First-principles data

With r2SCAN+D3(BJ), we obtain for monoclinic NbZr2Se3Te2S (Cm, No. 8) a DOS within ~0.2 eV of E_F of 0.385 states/eV per atom.